We ran rev-vdW-DF2 on the reaction Mo(cyclo[CCHCHCHCHCH])* → Mo* + cyclo[CCHCHCHCHCH]* on Mo/Si-terminated tetragonal MoSi2(110) (remark: this method missed its lab check; DFT didn't follow the whole path) and found that its Ea from the adsorbed reactant is 1.42 eV.
When a vacancy of Ge next to interstitial O in diamond-cubic Ge (Fd-3m) (net spin 1 μB at charge -1 and 0 μB at charge -2) is calculated with HISS (remark: this method missed its lab check), the transition level ε(-/2-) measured from the VBM is 0.78 eV and the transition level ε(-/2-) measured down from the CBM is 0.28 eV.
We ran PBEsol ΔSCF on HSE06 geometries on a Zr atom (bonded to 6 O at 2.01 to 2.15 Å; 2.2 Å from the defect's centre; 4.7 Å into the amorphous ZrO2 from the other interface) at an O vacancy (charge +2; 5.5 Å into the amorphous ZrO2 from the interface) in a stack of non-crystalline ZrO2 layer over a non-crystalline Al2O3 underlayer (remark: atoms' shifts narrowly missed their lab check; one small model of the interface; includes a wider rearrangement of the stack) and found that its ΔBE(Zr 3d) vs. the interior mean of defect-free amorphous ZrO2 is -0.05 eV, its initial-state contribution to the Zr 3d core-level shift relative to the mean line position inside defect-free amorphous ZrO2 is -0.09 eV and its final-state contribution to the Zr 3d core-level shift relative to the mean line inside defect-free amorphous ZrO2 is 0.04 eV.
When an O atom (bonded to 2 Hf at 2.03 to 2.04 Å and 1 Zn at 2.07 Å; 2.4 Å from the defect's centre; 1.5 Å into the amorphous HfO2 from the interface) at an O vacancy with added NH (charge 0; 0.1 Å into the amorphous In3GaZn2O8 from the interface) in a stack of non-crystalline HfO2 layer over a non-crystalline In3GaZn2O8 underlayer is calculated with HSE06 ΔSCF (remark: atoms' shifts narrowly missed their lab check; one small model of the interface; a lower structure may be missing), the ΔBE(O 1s) vs. the interior mean of defect-free amorphous HfO2 is -0.85 eV.
We ran HSE06 on r2SCAN geometries on an In atom (with a share of the trapped electrons; neighbours O at 2.17, 2.19, 2.23, 2.38 and 2.50 Å; nearest metal In at 2.86 Å; 1.93 Å from the defect) at an O vacancy holding one H (charge -1; as H on metal; the missing O was bonded to 2 In and 1 Zn; nearest metals In at 1.8 Å, In at 1.9 Å, Zn at 2.2 Å, Ga at 3.3 Å and Zn at 3.5 Å) in InGaZnO4 quenched into the amorphous state at 3 K ps⁻¹ (remark: such values missed their lab check, which had only other elements; a learned potential made the glass; it may ionize in a larger cell; metals trap two of the electrons, and in HSE06 such forms are almost never as stable as charge +1) and found that its ¹¹⁵In nuclear quadrupole coupling constant (C_Q) is -229 MHz and its electric field gradient asymmetry parameter is 0.45.
We ran rev-vdW-DF2 on the reaction Ir(cod)* + O* → Ir(cyclo[CH2CH2CHCHCH2CHCHCH])* + OH* on Ir(100) (cod: 1,5-cyclooctadiene) and found that its stretched C-H bond length in the TS geometry (bond breaking) is 1.42 Å, its hydrogen-oxygen distance in the activated complex (bond being formed) is 1.20 Å, its transition-state imaginary-mode wavenumber with immobile slab atoms, sign dropped is 1432 1/cm, its net Bader charge of the adsorbate at the transition state is -0.27 e and its change in forward activation energy on including zero-point energy is -0.18 eV.
When an O atom (bonded to 2 In and 1 Zn; 3.68 Å from the defect) at an O vacancy holding one H (charge +1; as H on metal; the missing O was bonded to 3 In and 1 Zn; nearest metals Zn at 2.0 Å, In at 2.3 Å, In at 2.4 Å, In at 2.8 Å and In at 2.8 Å) in a-InGaZnO (In:Ga:Zn = 5:1:6) is calculated with HSE06 on r2SCAN geometries (remark: such values missed their lab check; a learned potential made the glass), the ¹⁷O quadrupole coupling C_Q (eQV_zz/h) is 5.71 MHz.
We ran HSE06 on a Ge dangling bond (backed by three Si) with added Cl near the interface of SiO2 on relaxed Si0.75Ge0.25(001) (located in Si0.75Ge0.25, interface 2 at a distance of 0.6 Å) (remark: one site in one model; the site was built around H, so may be tight; a lower structure may be missing; not checked against measurements) and found that its energy change upon passivation, with atoms supplied by or released as Cl2 molecules and the Fermi energy at the center of the Si0.75Ge0.25 bandgap (negative when exothermic) is -1.59 eV and its defect passivation reaction energy from HCl evolving 1/2 H2, exothermic negative, EF at midgap of Si0.75Ge0.25 is -0.61 eV.